amorphous GaZnO_x (Ga/Zn = 5/1), O atom (bonded to 3 Ga; 2.62 Å from the defect) at interstitial H (charge -1; as H on metal; nearest metals Ga at 1.5 Å, Ga at 2.5 Å, Ga at 2.8 Å, Ga at 2.9 Å and Ga at 2.9 Å)
functional: r2SCAN
remark: not checked against measurements; a learned potential made the glass; usually not the lowest form at this charge; includes a lasting rearrangement of the glass; without the cell's charged background, about 0.2 eV higher per unit of positive charge; with the core hole its sign may differ
ΔEB(O 1s, initial state) with respect to the pristine-film O average: -0.12 eV
change in the atom's initial-state O 1s binding energy on introducing the defect: -0.11 eV

a-InGaZnO₄ (cooling rate 270 K/ps), O atom (bonded to 1 In, 1 Ga and 1 Zn; 3.74 Å from the defect) at interstitial H (charge +1; as a hydroxyl; nearest metals Zn at 2.6 Å, In at 2.6 Å, In at 2.7 Å, Zn at 2.9 Å and Ga at 3.2 Å)
functional: r2SCAN
remark: not checked against measurements; a learned potential made the glass; includes a lasting rearrangement of the glass; without the cell's charged background, about 0.2 eV higher per unit of positive charge; with the core hole its sign may differ
ΔEB(O 1s, initial state) with respect to the pristine-film O average: 0.29 eV
change in the atom's initial-state O 1s binding energy on introducing the defect: 0.02 eV

amorphous phase of In-Ga-Zn-O with 5:1:6 cation stoichiometry, O atom (bonded to 3 In and 1 Zn; 3.97 Å from the defect) at interstitial H (charge +1; as a hydroxyl; nearest metals Ga at 2.6 Å, In at 2.7 Å, In at 2.8 Å, In at 2.9 Å and Zn at 3.3 Å)
functional: r2SCAN
remark: not checked against measurements; a learned potential made the glass; without the cell's charged background, about 0.2 eV higher per unit of positive charge; with the core hole its sign may differ
ΔEB(O 1s, initial state) with respect to the pristine-film O average: 0.14 eV
change in the atom's initial-state O 1s binding energy on introducing the defect: 0.05 eV

amorphous InGaO_x (In/Ga = 1/5), O atom (bonded to 1 In and 2 Ga; 2.81 Å from the defect) at an O vacancy holding one H (charge -1; as H on metal; the missing O was bonded to 3 Ga; nearest metals Ga at 1.8 Å, Ga at 1.8 Å, Ga at 2.0 Å, Ga at 3.3 Å and Ga at 3.6 Å)
functional: r2SCAN
remark: not checked against measurements; a learned potential made the glass; metals trap two of the electrons, and in HSE06 such forms are almost never as stable as charge +1; without the cell's charged background, about 0.2 eV higher per unit of positive charge; with the core hole its sign may differ
ΔEB(O 1s, initial state) with respect to the pristine-film O average: -0.62 eV
change in the atom's initial-state O 1s binding energy on introducing the defect: -0.24 eV

amorphous phase of In-Ga-Zn-O with 2:1:3 cation stoichiometry, O atom (bonded to 2 In and 1 Zn; 3.97 Å from the defect) at an O vacancy holding one H (charge +1; as H on metal; the missing O was bonded to 1 In, 1 Ga and 1 Zn; nearest metals Zn at 1.9 Å, In at 2.2 Å, In at 3.0 Å, Zn at 3.1 Å and Zn at 3.1 Å)
functional: r2SCAN
remark: not checked against measurements; a learned potential made the glass; includes a lasting rearrangement of the glass; without the cell's charged background, about 0.2 eV higher per unit of positive charge; with the core hole its sign may differ
ΔEB(O 1s, initial state) with respect to the pristine-film O average: -0.15 eV
change in the atom's initial-state O 1s binding energy on introducing the defect: 0.13 eV

amorphous In-Ga-Zn oxide (In:Ga:Zn = 4:1:1), O atom (bonded to 3 In and 1 Ga; 2.82 Å from the defect) at an O vacancy with one H 3.2 Å away (charge -1; as H on metal; the missing O was bonded to 2 In, 1 Ga and 1 Zn; the metals nearest to the vacant site are Ga at 1.5 Å, In at 1.9 Å, In at 2.1 Å, Ga at 3.7 Å and In at 3.8 Å)
functional: r2SCAN
remark: not checked against measurements; a learned potential made the glass; it may ionize in a larger cell; metals trap two of the electrons, and in HSE06 such forms are almost never as stable as charge +1; includes a lasting rearrangement of the glass; without the cell's charged background, about 0.2 eV higher per unit of positive charge; with the core hole its sign may differ
ΔEB(O 1s, initial state) with respect to the pristine-film O average: 0.23 eV
change in the atom's initial-state O 1s binding energy on introducing the defect: -0.31 eV

amorphous phase of In-Ga-Zn-O with 1:1:2 cation stoichiometry, O atom (bonded to 1 In, 1 Ga and 2 Zn; 2.74 Å from the defect) at an O vacancy holding two H (charge 0; as two H on metals; the missing O was bonded to 2 In and 2 Zn; nearest metals Zn at 1.8 Å, In at 2.2 Å, In at 2.4 Å, Zn at 2.6 Å and Ga at 3.3 Å)
functional: r2SCAN
remark: not checked against measurements; a learned potential made the glass; with the core hole its sign may differ
ΔEB(O 1s, initial state) with respect to the pristine-film O average: 0.45 eV
change in the atom's initial-state O 1s binding energy on introducing the defect: 0.21 eV

amorphous phase of In-Ga-Zn-O with 3:1:1 cation stoichiometry, O atom (bonded to 2 In and 1 Ga; 2.95 Å from the defect) at an O vacancy holding two H (charge +2; as one H on metal and a hydroxyl; the missing O was bonded to 3 In and 1 Zn; nearest metals In at 2.1 Å, In at 2.2 Å, Zn at 2.7 Å, In at 2.7 Å and Zn at 2.9 Å)
functional: r2SCAN
remark: not checked against measurements; a learned potential made the glass; without the cell's charged background, about 0.2 eV higher per unit of positive charge; with the core hole its sign may differ
ΔEB(O 1s, initial state) with respect to the pristine-film O average: -0.31 eV
change in the atom's initial-state O 1s binding energy on introducing the defect: 0.03 eV

amorphous InGaO_x (In/Ga = 3/1), O atom (bonded to 2 In and 1 Ga; 2.72 Å from the defect) at interstitial H (charge -1; as a hydroxyl; nearest metals Ga at 2.3 Å, In at 2.6 Å, In at 2.8 Å, Ga at 3.0 Å and In at 3.3 Å)
functional: r2SCAN
remark: not checked against measurements; a learned potential made the glass; the structure isn't a minimum in HSE06; it may ionize in a larger cell; metals trap two of the electrons, and in HSE06 such forms are almost never as stable as charge +1; includes a lasting rearrangement of the glass; without the cell's charged background, about 0.2 eV higher per unit of positive charge; with the core hole its sign may differ
ΔEB(O 1s, initial state) with respect to the pristine-film O average: -0.10 eV
change in the atom's initial-state O 1s binding energy on introducing the defect: -0.01 eV

amorphous GaZnO_x (Ga/Zn = 1/1), O atom (bonded to 1 Ga and 2 Zn; to 1 Ga and 3 Zn without the defect; 2.71 Å from the defect) at an O vacancy (charge +2; the missing O was bonded to 2 Ga and 1 Zn; nearest metals Zn at 2.1 Å, Ga at 2.1 Å, Ga at 2.5 Å, Ga at 3.1 Å and Ga at 3.7 Å)
functional: r2SCAN
remark: not checked against measurements; a learned potential made the glass; includes a lasting rearrangement of the glass; without the cell's charged background, about 0.2 eV higher per unit of positive charge; with the core hole its sign may differ
ΔEB(O 1s, initial state) with respect to the pristine-film O average: -0.28 eV
change in the atom's initial-state O 1s binding energy on introducing the defect: -0.23 eV

Ga₂O₃ in the amorphous state, O atom (bonded to 4 Ga; 3.25 Å from the defect) at an O vacancy holding one H (charge -1; as H on metal; the missing O was bonded to 3 Ga; nearest metals Ga at 2.0 Å, Ga at 2.0 Å, Ga at 2.6 Å, Ga at 2.7 Å and Ga at 3.0 Å)
functional: r2SCAN
remark: not checked against measurements; a learned potential made the glass; metals trap two of the electrons; without the cell's charged background, about 0.2 eV higher per unit of positive charge; with the core hole its sign may differ
ΔEB(O 1s, initial state) with respect to the pristine-film O average: -0.15 eV
change in the atom's initial-state O 1s binding energy on introducing the defect: -0.04 eV

amorphous In-Zn oxide (In:Zn = 1:1), O atom (bonded to 2 In and 2 Zn; 2.50 Å from the defect) at interstitial H (charge -1; as H on metal; nearest metals Zn at 1.6 Å, Zn at 1.6 Å, In at 2.9 Å, In at 2.9 Å and In at 3.2 Å)
functional: r2SCAN
remark: not checked against measurements; a learned potential made the glass; usually not the lowest form at this charge; includes a lasting rearrangement of the glass; without the cell's charged background, about 0.2 eV higher per unit of positive charge; with the core hole its sign may differ
ΔEB(O 1s, initial state) with respect to the pristine-film O average: -0.76 eV
change in the atom's initial-state O 1s binding energy on introducing the defect: -0.43 eV

amorphous phase of In-Ga-Zn-O with 2:1:2 cation stoichiometry, O atom (bonded to 2 In and 1 Ga; 3.47 Å from the defect) at an O vacancy holding one H (charge +1; as H on metal; the missing O was bonded to 1 In, 1 Ga and 1 Zn; nearest metals Ga at 1.7 Å, In at 2.3 Å, Zn at 2.4 Å, In at 3.3 Å and Zn at 3.3 Å)
functional: r2SCAN
remark: not checked against measurements; a learned potential made the glass; without the cell's charged background, about 0.2 eV higher per unit of positive charge; with the core hole its sign may differ
ΔEB(O 1s, initial state) with respect to the pristine-film O average: 0.57 eV
change in the atom's initial-state O 1s binding energy on introducing the defect: 0.23 eV

amorphous phase of In-Ga-Zn-O with 3:2:1 cation stoichiometry, O atom (bonded to 3 In and 1 Zn; 3.14 Å from the defect) at interstitial H (charge -1; as a hydroxyl; nearest metals Ga at 2.4 Å, Ga at 2.5 Å, In at 2.6 Å, In at 2.9 Å and Ga at 3.3 Å)
functional: r2SCAN
remark: not checked against measurements; a learned potential made the glass; metals trap two of the electrons, and in HSE06 such forms are almost never as stable as charge +1; without the cell's charged background, about 0.2 eV higher per unit of positive charge; with the core hole its sign may differ
ΔEB(O 1s, initial state) with respect to the pristine-film O average: 0.04 eV
change in the atom's initial-state O 1s binding energy on introducing the defect: 0.24 eV

amorphous InGaO_x (In/Ga = 1/1), O atom (bonded to 2 In and 2 Ga; 3.80 Å from the defect) at interstitial H (charge +1; as a hydroxyl; nearest metals Ga at 2.5 Å, In at 2.7 Å, In at 2.7 Å, Ga at 2.8 Å and In at 3.1 Å)
functional: r2SCAN
remark: not checked against measurements; a learned potential made the glass; without the cell's charged background, about 0.2 eV higher per unit of positive charge; with the core hole its sign may differ
ΔEB(O 1s, initial state) with respect to the pristine-film O average: 0.80 eV
change in the atom's initial-state O 1s binding energy on introducing the defect: 0.01 eV

amorphous InGaO_x (In/Ga = 2/1), O atom (bonded to 3 In; to 4 In without the defect; 2.70 Å from the defect) at an O vacancy holding one H (charge -1; as H on metal; the missing O was bonded to 4 In; nearest metals In at 2.0 Å, In at 2.2 Å, In at 2.4 Å, In at 2.6 Å and Ga at 3.4 Å)
functional: r2SCAN
remark: not checked against measurements; a learned potential made the glass; it may ionize in a larger cell; metals trap two of the electrons, and in HSE06 such forms are almost never as stable as charge +1; includes a lasting rearrangement of the glass; without the cell's charged background, about 0.2 eV higher per unit of positive charge; with the core hole its sign may differ
ΔEB(O 1s, initial state) with respect to the pristine-film O average: 0.20 eV
change in the atom's initial-state O 1s binding energy on introducing the defect: 0.41 eV

amorphous GaZnO_x (Ga/Zn = 1/5), O atom (bonded to 1 Ga and 2 Zn; 3.58 Å from the defect) at an O vacancy holding one H (charge +1; as H on metal; the missing O was bonded to 1 Ga and 2 Zn; nearest metals Zn at 1.7 Å, Zn at 1.8 Å, Ga at 2.9 Å, Zn at 3.0 Å and Zn at 3.5 Å)
functional: r2SCAN
remark: not checked against measurements; a learned potential made the glass; without the cell's charged background, about 0.2 eV higher per unit of positive charge; with the core hole its sign may differ
ΔEB(O 1s, initial state) with respect to the pristine-film O average: -0.18 eV
change in the atom's initial-state O 1s binding energy on introducing the defect: 0.04 eV

amorphous phase of In-Ga-Zn-O with 2:3:1 cation stoichiometry, O atom (bonded to 2 Ga and 1 Zn; 2.65 Å from the defect) at an O vacancy (charge +2; the missing O was bonded to 1 In and 2 Ga; nearest metals Ga at 1.9 Å, In at 2.0 Å, Ga at 2.2 Å, In at 2.9 Å and Ga at 3.6 Å)
functional: r2SCAN
remark: not checked against measurements; a learned potential made the glass; includes a lasting rearrangement of the glass; without the cell's charged background, about 0.2 eV higher per unit of positive charge; with the core hole its sign may differ
ΔEB(O 1s, initial state) with respect to the pristine-film O average: 0.02 eV
change in the atom's initial-state O 1s binding energy on introducing the defect: 0.12 eV

amorphous phase of In-Ga-Zn-O with 5:1:3 cation stoichiometry, O atom (neighbours Ga at 1.89 Å (which has 4 O), Zn at 1.92 Å (4 O), Zn at 2.04 Å (4 O); 3.27 Å from the defect) at interstitial H (charge -1; as H on metal; nearest metals In at 1.8 Å, In at 1.9 Å, Zn at 2.7 Å, Zn at 3.4 Å and In at 3.4 Å)
functional: r2SCAN
remark: not checked against measurements; a learned potential made the glass; usually not the lowest form at this charge; includes a lasting rearrangement of the glass; without the cell's charged background, about 0.2 eV higher per unit of positive charge; with the core hole its sign may differ
ΔEB(O 1s, initial state) with respect to the pristine-film O average: 0.10 eV
change in the atom's initial-state O 1s binding energy on introducing the defect: -0.36 eV

amorphous InZnO_x (In/Zn = 2/1), O atom (bonded to 3 In and 1 Zn; 3.04 Å from the defect) at an O vacancy holding one H (charge +1; as H on metal; the missing O was bonded to 3 In and 1 Zn; nearest metals In at 2.3 Å, In at 2.4 Å, In at 2.4 Å, Zn at 2.7 Å and In at 2.9 Å)
functional: r2SCAN
remark: not checked against measurements; a learned potential made the glass; the structure isn't a minimum in HSE06; includes a lasting rearrangement of the glass; without the cell's charged background, about 0.2 eV higher per unit of positive charge; with the core hole its sign may differ
ΔEB(O 1s, initial state) with respect to the pristine-film O average: 0.43 eV
change in the atom's initial-state O 1s binding energy on introducing the defect: -0.23 eV

amorphous In-Ga oxide (In:Ga = 1:2), O atom (bonded to 2 In and 2 Ga; to 2 In and 1 Ga without the defect; 3.20 Å from the defect) at an O vacancy (charge 0; the missing O was bonded to 2 In and 1 Ga; nearest metals Ga at 1.6 Å, In at 1.7 Å, In at 2.7 Å, In at 2.9 Å and Ga at 3.4 Å)
functional: r2SCAN
remark: not checked against measurements; a learned potential made the glass; with the core hole its sign may differ
ΔEB(O 1s, initial state) with respect to the pristine-film O average: 0.02 eV
change in the atom's initial-state O 1s binding energy on introducing the defect: 0.17 eV

amorphous InZnO_x (In/Zn = 1/2), O atom (bonded to 1 In and 3 Zn; 3.22 Å from the defect) at an O vacancy holding one H (charge +1; as H on metal; the missing O was bonded to 3 In and 2 Zn; nearest metals Zn at 1.9 Å, In at 2.1 Å, In at 2.5 Å, In at 2.7 Å and Zn at 2.7 Å)
functional: r2SCAN
remark: not checked against measurements; a learned potential made the glass; without the cell's charged background, about 0.2 eV higher per unit of positive charge; with the core hole its sign may differ
ΔEB(O 1s, initial state) with respect to the pristine-film O average: 0.14 eV
change in the atom's initial-state O 1s binding energy on introducing the defect: 0.07 eV

amorphous In-Ga-Zn oxide (In:Ga:Zn = 1:2:1), O atom (bonded to 2 Ga and 1 Zn; 2.76 Å from the defect) at interstitial H (charge -1; as a hydroxyl; nearest metals Zn at 2.5 Å, Ga at 2.5 Å, Ga at 2.6 Å, Zn at 2.9 Å and Ga at 3.1 Å)
functional: r2SCAN
remark: not checked against measurements; a learned potential made the glass; it may ionize in a larger cell; metals trap two of the electrons, and in HSE06 such forms are almost never as stable as charge +1; includes a lasting rearrangement of the glass; without the cell's charged background, about 0.2 eV higher per unit of positive charge; with the core hole its sign may differ
ΔEB(O 1s, initial state) with respect to the pristine-film O average: -0.23 eV
change in the atom's initial-state O 1s binding energy on introducing the defect: -0.23 eV

amorphous Ga-Zn oxide (Ga:Zn = 2:1), O atom (bonded to 2 Ga and 1 Zn; 3.02 Å from the defect) at interstitial H (charge -1; as H on metal; nearest metals Zn at 1.7 Å, Ga at 1.7 Å, Ga at 2.8 Å, Ga at 3.0 Å and Ga at 3.4 Å)
functional: r2SCAN
remark: not checked against measurements; a learned potential made the glass; usually not the lowest form at this charge; without the cell's charged background, about 0.2 eV higher per unit of positive charge; with the core hole its sign may differ
ΔEB(O 1s, initial state) with respect to the pristine-film O average: -0.37 eV
change in the atom's initial-state O 1s binding energy on introducing the defect: -0.19 eV